Calculated properties

formula  case  functional  quadrupole coupling eQVzz/h of ¹⁴N [MHz]  net spin on the atom (in its Voronoi cell) [electrons]
β-silicon nitride  Si(i), charge -1, spin 1/2, about Cs symmetry, nucleus: N with 3 Si at 1.73 to 1.75 Å, 2.96 Å from the atom with the most spin, mean of 2 alike  r2SCAN on HSE06 geometries  -2.47  0.029